Relaxed structures from a DFT study of CH3O adsorbed on Mo(321) precovered with 1.2 PhEt per nm²

They can include metastable forms and reference structures, such as a clean host or a free molecule. Learned potentials proposed many of the starting structures, and made any amorphous part.

A slab (C17H23Mo99O), relaxed in rev-vdW-DF2 with the first 45 atoms held:
140
Lattice="13.6343 0 0 -5.9991 12.2436 0 0 0 27.5" pbc="T T F"
Mo 0 0 6
Mo 2.363 1.36 6
Mo 4.727 2.721 6
Mo 7.09 4.081 6
Mo 9.453 5.442 6
Mo -1.818 6.802 6
Mo 0.545 8.162 6
Mo 2.909 9.523 6
Mo 5.272 10.883 6
Mo 9.271 0.291 6.841
Mo 11.635 1.652 6.841
Mo 0.364 3.012 6.841
Mo 2.727 4.373 6.841
Mo 5.09 5.733 6.841
Mo 7.453 7.093 6.841
Mo -3.818 8.454 6.841
Mo -1.454 9.814 6.841
Mo 0.909 11.175 6.841
Mo 4.908 0.583 7.683
Mo 7.272 1.943 7.683
Mo 9.635 3.304 7.683
Mo -1.636 4.664 7.683
Mo 0.727 6.025 7.683
Mo 3.09 7.385 7.683
Mo 5.454 8.745 7.683
Mo 7.817 10.106 7.683
Mo -3.454 11.466 7.683
Mo 0.545 0.875 8.525
Mo 2.909 2.235 8.525
Mo 5.272 3.595 8.525
Mo 7.635 4.956 8.525
Mo 9.998 6.316 8.525
Mo -1.272 7.677 8.525
Mo 1.091 9.037 8.525
Mo 3.454 10.397 8.525
Mo 5.817 11.758 8.525
Mo 9.817 1.166 9.366
Mo 12.18 2.526 9.366
Mo 0.909 3.887 9.366
Mo 3.272 5.247 9.366
Mo 5.636 6.608 9.366
Mo 7.999 7.968 9.366
Mo -3.272 9.328 9.366
Mo -0.909 10.689 9.366
Mo 1.454 12.049 9.366
Mo 3.09 0.116 10.206
Mo 5.454 1.482 10.219
Mo 7.824 2.829 10.215
Mo 10.187 4.195 10.209
Mo -1.088 5.552 10.226
Mo 1.264 6.922 10.214
Mo 3.632 8.274 10.219
Mo 6.002 9.635 10.226
Mo -5.271 10.999 10.212
Mo 12.376 0.409 11.037
Mo -3.061 7.215 11.041
Mo -0.709 8.575 11.046
Mo 4.021 11.293 11.041
Mo 1.104 1.772 11.088
Mo 3.48 3.136 11.064
Mo 5.844 4.504 11.07
Mo 8.216 5.863 11.07
Mo 1.643 9.937 11.092
Mo 8.002 0.692 11.884
Mo 10.385 2.047 11.875
Mo -0.895 3.424 11.931
Mo 1.48 4.797 11.9
Mo 3.812 6.135 11.861
Mo 6.176 7.501 11.916
Mo 8.552 8.853 11.876
Mo -2.713 10.21 11.866
Mo -0.36 11.594 11.922
Mo 4.181 9.15 12.743
Mo 3.651 1.006 12.775
Mo 6.049 2.33 12.793
Mo 8.389 3.687 12.756
Mo 10.747 5.111 12.766
Mo -0.509 6.412 12.765
Mo 1.839 7.784 12.785
Mo 6.586 10.468 12.754
Mo -4.74 11.862 12.769
Mo 1.64 2.628 13.487
Mo 3.978 3.991 13.473
Mo 6.315 5.321 13.456
Mo 8.671 6.708 13.462
Mo -2.549 8.143 13.527
Mo 2.175 10.801 13.454
Mo 4.543 12.213 13.541
Mo 12.893 1.196 13.639
Mo -0.207 9.381 13.639
Mo 10.854 3.064 14.243
Mo -0.302 4.229 14.241
Mo -2.256 11.191 14.244
Mo 6.241 0.156 14.26
Mo 8.585 1.492 14.325
Mo 2.073 5.642 14.254
Mo 4.319 6.97 14.314
Mo 6.764 8.341 14.283
Mo -4.525 9.623 14.316
C 11.757 0.242 15.619
C -1.331 8.356 15.612
C 10.315 0.554 15.848
H -1.05 7.319 15.825
O 5.419 7.909 15.833
C -2.772 8.665 15.841
C 12.815 1.224 15.863
C -0.272 9.334 15.86
H 6.042 11.454 15.852
C -0.72 10.729 16.039
C -1.267 2.616 16.063
C 9.975 1.946 16.221
H 1.33 7.938 16.204
C -3.112 10.052 16.229
H -5.208 12.084 16.165
H -0.483 3.317 16.433
H -3.32 7.866 16.351
H 4.385 9.641 16.375
C -2.069 11.022 16.443
H 0.063 11.432 16.408
H 3.77 12.008 16.377
H 1.223 1.517 16.48
C 11.02 2.911 16.452
H 1.773 9.624 16.458
C 0.417 0.772 16.621
C 0.961 8.891 16.627
H 9.03 2.122 16.761
C 4.903 8.783 16.841
H -4.045 10.211 16.793
H 10.781 3.87 16.919
H -2.3 11.979 16.919
H 4.191 8.231 17.475
H 5.734 9.149 17.465
C 0.138 0.566 18.116
C 0.685 8.738 18.128
H -0.099 7.986 18.306
H 7 12.041 18.269
H 1.048 0.243 18.646
H -0.217 1.495 18.589
H 0.344 9.687 18.571
H 1.591 8.418 18.665

A slab (C17H23Mo99O), relaxed in rev-vdW-DF2 with the first 45 atoms held:
140
Lattice="13.6343 0 0 -5.9991 12.2436 0 0 0 27.5" pbc="T T F"
Mo 0 0 6
Mo 2.363 1.36 6
Mo 4.727 2.721 6
Mo 7.09 4.081 6
Mo 9.453 5.442 6
Mo -1.818 6.802 6
Mo 0.545 8.162 6
Mo 2.909 9.523 6
Mo 5.272 10.883 6
Mo 9.271 0.291 6.841
Mo 11.635 1.652 6.841
Mo 0.364 3.012 6.841
Mo 2.727 4.373 6.841
Mo 5.09 5.733 6.841
Mo 7.453 7.093 6.841
Mo -3.818 8.454 6.841
Mo -1.454 9.814 6.841
Mo 0.909 11.175 6.841
Mo 4.908 0.583 7.683
Mo 7.272 1.943 7.683
Mo 9.635 3.304 7.683
Mo -1.636 4.664 7.683
Mo 0.727 6.025 7.683
Mo 3.09 7.385 7.683
Mo 5.454 8.745 7.683
Mo 7.817 10.106 7.683
Mo -3.454 11.466 7.683
Mo 0.545 0.875 8.525
Mo 2.909 2.235 8.525
Mo 5.272 3.595 8.525
Mo 7.635 4.956 8.525
Mo 9.998 6.316 8.525
Mo -1.272 7.677 8.525
Mo 1.091 9.037 8.525
Mo 3.454 10.397 8.525
Mo 5.817 11.758 8.525
Mo 9.817 1.166 9.366
Mo 12.18 2.526 9.366
Mo 0.909 3.887 9.366
Mo 3.272 5.247 9.366
Mo 5.636 6.608 9.366
Mo 7.999 7.968 9.366
Mo -3.272 9.328 9.366
Mo -0.909 10.689 9.366
Mo 1.454 12.049 9.366
Mo 3.098 0.11 10.216
Mo 5.462 1.476 10.209
Mo 7.819 2.832 10.225
Mo 10.171 4.202 10.212
Mo -1.096 5.553 10.217
Mo 1.276 6.915 10.226
Mo 3.638 8.277 10.21
Mo 6 9.638 10.206
Mo -5.27 11.005 10.22
Mo 5.851 4.496 11.043
Mo 8.2 5.855 11.047
Mo -0.705 8.573 11.041
Mo 1.655 9.93 11.039
Mo 12.39 0.415 11.061
Mo 1.118 1.785 11.071
Mo 3.49 3.145 11.072
Mo -3.082 7.218 11.088
Mo 4.018 11.296 11.086
Mo 8.011 0.699 11.93
Mo 10.387 2.076 11.898
Mo -0.919 3.414 11.863
Mo 1.443 4.778 11.914
Mo 3.827 6.135 11.876
Mo 6.192 7.491 11.872
Mo 8.551 8.87 11.926
Mo -2.721 10.217 11.881
Mo -0.341 11.57 11.872
Mo -0.55 6.432 12.741
Mo 1.853 7.742 12.747
Mo 3.666 0.972 12.753
Mo 6.016 2.391 12.771
Mo 8.397 3.684 12.765
Mo 10.743 5.065 12.79
Mo 4.173 9.136 12.778
Mo 6.563 10.529 12.778
Mo -4.674 11.851 12.795
Mo 12.889 1.269 13.472
Mo 1.589 2.598 13.456
Mo 3.945 4.005 13.458
Mo 6.356 5.429 13.538
Mo -2.55 8.084 13.453
Mo -0.176 9.498 13.547
Mo 4.546 12.154 13.485
Mo 8.707 6.651 13.623
Mo 2.177 10.716 13.615
Mo 6.129 0.352 14.245
Mo 8.605 1.509 14.242
Mo 6.675 8.499 14.248
Mo 10.977 2.92 14.255
Mo -0.42 4.243 14.315
Mo 2.001 5.608 14.261
Mo 4.391 6.948 14.334
Mo -4.482 9.681 14.267
Mo -2.138 11.018 14.319
C 7.56 5.688 15.65
C 1.032 9.829 15.651
O 0.674 5.195 15.836
H 7.863 4.659 15.86
C 6.116 5.982 15.855
C 8.573 6.702 15.863
H 1.346 8.81 15.893
C -0.414 10.116 15.854
C 2.029 10.865 15.855
C 8.137 8.083 16.098
C 1.576 12.24 16.109
H 9.55 6.386 16.242
H 3.508 7.283 16.219
C 5.742 7.37 16.242
H 3.008 10.571 16.247
C -0.781 11.509 16.215
H -0.402 6.929 16.288
H 5.581 5.172 16.362
H -0.954 9.323 16.385
C 6.217 0.274 16.48
H 8.346 0.703 16.49
C 6.777 8.347 16.471
H 8.908 8.787 16.48
H -1.75 11.665 16.724
C 0.126 6.102 16.797
H 4.832 1.851 16.933
H 6.525 2.352 16.919
C 4.389 7.596 16.887
H 6.517 9.303 16.936
H 4.243 8.678 17.038
C 5.848 1.536 17.226
H -0.584 5.564 17.446
H 0.94 6.51 17.419
H 4.202 5.74 18.031
C 4.177 6.826 18.195
H 3.203 7.08 18.641
C 5.924 1.335 18.747
H 4.967 7.083 18.916
H 5.236 0.541 19.075
H 6.94 1.049 19.056
H 5.652 2.261 19.276

A slab (C17H23Mo99O), relaxed in rev-vdW-DF2 with the first 45 atoms held:
140
Lattice="13.6343 0 0 -5.9991 12.2436 0 0 0 27.5" pbc="T T F"
Mo 0 0 6
Mo 2.363 1.36 6
Mo 4.727 2.721 6
Mo 7.09 4.081 6
Mo 9.453 5.442 6
Mo -1.818 6.802 6
Mo 0.545 8.162 6
Mo 2.909 9.523 6
Mo 5.272 10.883 6
Mo 9.271 0.291 6.841
Mo 11.635 1.652 6.841
Mo 0.364 3.012 6.841
Mo 2.727 4.373 6.841
Mo 5.09 5.733 6.841
Mo 7.453 7.093 6.841
Mo -3.818 8.454 6.841
Mo -1.454 9.814 6.841
Mo 0.909 11.175 6.841
Mo 4.908 0.583 7.683
Mo 7.272 1.943 7.683
Mo 9.635 3.304 7.683
Mo -1.636 4.664 7.683
Mo 0.727 6.025 7.683
Mo 3.09 7.385 7.683
Mo 5.454 8.745 7.683
Mo 7.817 10.106 7.683
Mo -3.454 11.466 7.683
Mo 0.545 0.875 8.525
Mo 2.909 2.235 8.525
Mo 5.272 3.595 8.525
Mo 7.635 4.956 8.525
Mo 9.998 6.316 8.525
Mo -1.272 7.677 8.525
Mo 1.091 9.037 8.525
Mo 3.454 10.397 8.525
Mo 5.817 11.758 8.525
Mo 9.817 1.166 9.366
Mo 12.18 2.526 9.366
Mo 0.909 3.887 9.366
Mo 3.272 5.247 9.366
Mo 5.636 6.608 9.366
Mo 7.999 7.968 9.366
Mo -3.272 9.328 9.366
Mo -0.909 10.689 9.366
Mo 1.454 12.049 9.366
Mo 3.091 0.118 10.219
Mo 5.46 1.468 10.218
Mo 7.822 2.835 10.213
Mo 10.172 4.201 10.212
Mo -1.094 5.553 10.216
Mo 1.276 6.916 10.221
Mo 3.642 8.272 10.221
Mo 6.003 9.642 10.207
Mo -5.274 11.001 10.22
Mo 5.847 4.489 11.032
Mo 8.201 5.859 11.042
Mo 1.657 9.927 11.039
Mo 4.024 11.29 11.042
Mo 12.372 0.418 11.088
Mo 1.114 1.785 11.071
Mo 3.477 3.141 11.07
Mo -3.084 7.217 11.091
Mo -0.697 8.582 11.069
Mo 8.015 0.672 11.863
Mo 10.373 2.066 11.925
Mo -0.917 3.419 11.864
Mo 1.447 4.791 11.919
Mo 3.822 6.124 11.874
Mo 6.199 7.489 11.87
Mo 8.56 8.878 11.925
Mo -2.712 10.24 11.905
Mo -0.355 11.572 11.881
Mo 6.008 2.346 12.741
Mo 8.386 3.709 12.738
Mo 4.207 9.125 12.732
Mo 3.671 0.972 12.774
Mo 10.755 5.054 12.797
Mo -0.548 6.404 12.759
Mo 1.863 7.773 12.78
Mo 6.539 10.542 12.785
Mo -4.703 11.872 12.795
Mo 3.95 3.983 13.448
Mo 12.909 1.304 13.474
Mo 1.592 2.624 13.467
Mo 6.356 5.41 13.525
Mo -2.542 8.056 13.476
Mo -0.22 9.41 13.464
Mo 2.189 10.847 13.539
Mo 8.706 6.654 13.649
Mo 4.526 12.105 13.644
Mo 8.461 1.671 14.226
Mo -4.492 9.68 14.246
Mo 6.191 0.11 14.295
Mo 10.98 2.898 14.267
Mo -0.373 4.274 14.339
Mo 2.045 5.65 14.294
Mo 4.395 6.892 14.311
Mo 6.687 8.465 14.254
Mo -2.139 11.062 14.252
C 7.557 5.584 15.598
C 3.403 11.171 15.637
H 7.809 4.539 15.796
C 6.123 5.922 15.832
C 1.949 11.435 15.845
O 0.7 5.241 15.85
C 8.647 6.526 15.859
H 3.715 10.148 15.869
C 4.423 12.193 15.874
C 9.931 1.332 16.061
C 8.232 7.924 16.058
C 7.564 0.574 16.211
H 10.216 5.089 16.175
C 5.815 7.318 16.22
H 6.133 10.928 16.166
H 5.564 5.134 16.349
C 8.568 1.576 16.445
H -0.211 7.038 16.399
H 9.028 8.606 16.427
H 1.423 10.629 16.368
H 12.426 0.377 16.521
H 10.687 2.051 16.454
H -2.946 6.754 16.491
C 6.89 8.248 16.454
C 9.86 6.035 16.627
C 5.68 11.813 16.638
H 6.602 0.726 16.728
H 4.89 7.502 16.79
H 8.293 2.522 16.919
C 0.206 6.126 16.861
H 6.698 9.175 16.995
H -0.579 5.618 17.443
H 1.034 6.401 17.534
C 9.564 5.836 18.119
C 5.4 11.561 18.125
H 8.757 5.101 18.266
H 4.694 10.726 18.258
H 10.957 0.205 18.603
H 9.245 6.778 18.591
H 10.455 5.473 18.654
H 6.328 11.314 18.665

A slab (C17H23Mo99O), relaxed in rev-vdW-DF2 with the first 45 atoms held:
140
Lattice="13.6343 0 0 -5.9991 12.2436 0 0 0 27.5" pbc="T T F"
Mo 0 0 6
Mo 2.363 1.36 6
Mo 4.727 2.721 6
Mo 7.09 4.081 6
Mo 9.453 5.442 6
Mo -1.818 6.802 6
Mo 0.545 8.162 6
Mo 2.909 9.523 6
Mo 5.272 10.883 6
Mo 9.271 0.291 6.841
Mo 11.635 1.652 6.841
Mo 0.364 3.012 6.841
Mo 2.727 4.373 6.841
Mo 5.09 5.733 6.841
Mo 7.453 7.093 6.841
Mo -3.818 8.454 6.841
Mo -1.454 9.814 6.841
Mo 0.909 11.175 6.841
Mo 4.908 0.583 7.683
Mo 7.272 1.943 7.683
Mo 9.635 3.304 7.683
Mo -1.636 4.664 7.683
Mo 0.727 6.025 7.683
Mo 3.09 7.385 7.683
Mo 5.454 8.745 7.683
Mo 7.817 10.106 7.683
Mo -3.454 11.466 7.683
Mo 0.545 0.875 8.525
Mo 2.909 2.235 8.525
Mo 5.272 3.595 8.525
Mo 7.635 4.956 8.525
Mo 9.998 6.316 8.525
Mo -1.272 7.677 8.525
Mo 1.091 9.037 8.525
Mo 3.454 10.397 8.525
Mo 5.817 11.758 8.525
Mo 9.817 1.166 9.366
Mo 12.18 2.526 9.366
Mo 0.909 3.887 9.366
Mo 3.272 5.247 9.366
Mo 5.636 6.608 9.366
Mo 7.999 7.968 9.366
Mo -3.272 9.328 9.366
Mo -0.909 10.689 9.366
Mo 1.454 12.049 9.366
Mo 3.082 0.12 10.212
Mo 5.449 1.472 10.218
Mo 7.819 2.833 10.225
Mo 10.181 4.196 10.211
Mo -1.09 5.557 10.205
Mo 1.274 6.923 10.22
Mo 3.643 8.271 10.216
Mo 6.007 9.637 10.21
Mo -5.269 10.994 10.225
Mo 12.394 0.412 11.042
Mo 1.11 1.773 11.047
Mo 5.839 4.491 11.04
Mo 8.196 5.85 11.037
Mo 3.463 3.136 11.089
Mo -3.074 7.215 11.085
Mo -0.699 8.577 11.062
Mo 1.663 9.947 11.071
Mo 4.036 11.305 11.071
Mo 7.992 0.699 11.916
Mo 10.37 2.051 11.875
Mo -0.897 3.409 11.867
Mo 1.457 4.788 11.926
Mo 3.822 6.135 11.882
Mo 6.203 7.489 11.873
Mo 8.557 8.863 11.931
Mo -2.701 10.239 11.899
Mo -0.371 11.578 11.862
Mo 5.996 2.351 12.741
Mo 3.656 0.983 12.79
Mo 8.399 3.665 12.752
Mo 10.713 5.059 12.769
Mo -0.535 6.445 12.777
Mo 1.866 7.767 12.796
Mo 4.21 9.13 12.755
Mo 6.562 10.552 12.771
Mo -4.693 11.847 12.767
Mo 12.904 1.345 13.537
Mo 3.988 4.003 13.454
Mo 6.366 5.416 13.544
Mo -2.542 8.075 13.483
Mo -0.203 9.432 13.474
Mo 2.135 10.761 13.457
Mo 4.489 12.156 13.461
Mo 1.615 2.571 13.617
Mo 8.72 6.634 13.618
Mo -0.44 4.403 14.249
Mo 6.675 8.509 14.246
Mo -4.485 9.669 14.242
Mo 6.132 0.167 14.313
Mo 8.575 1.545 14.282
Mo 10.917 2.829 14.313
Mo 2.054 5.598 14.263
Mo 4.402 6.935 14.32
Mo -2.107 11.085 14.255
C 7.571 5.728 15.648
C 0.464 1.63 15.654
O 7.226 1.119 15.831
C 12.651 1.917 15.847
H 0.776 0.606 15.876
C 1.461 2.659 15.865
H 7.881 4.707 15.883
C 6.126 6.023 15.851
C 8.574 6.756 15.856
C 1.013 4.035 16.113
C 8.129 8.133 16.11
H 2.443 2.356 16.243
C -1.347 3.309 16.217
H 9.551 6.452 16.247
C 5.767 7.418 16.213
H 6.135 2.83 16.33
H 12.11 1.117 16.366
H 5.583 5.231 16.381
C -0.346 4.315 16.481
H 1.785 4.742 16.492
C 6.773 8.42 16.479
H 8.904 8.836 16.489
H 11.322 3.461 16.735
H 4.801 7.578 16.728
C 6.686 2.005 16.817
H -1.724 5.899 16.926
H -0.033 6.39 16.935
H 5.402 10.009 16.935
H 7.1 10.491 16.934
C -0.714 5.574 17.229
C 6.412 9.68 17.231
H 7.509 2.419 17.422
H 6 1.447 17.473
C -0.661 5.364 18.75
C 6.477 9.467 18.751
H -1.358 4.572 19.064
H 0.349 5.069 19.07
H 5.778 8.679 19.068
H 7.488 9.168 19.064
H -0.932 6.289 19.28
H 6.213 10.392 19.285
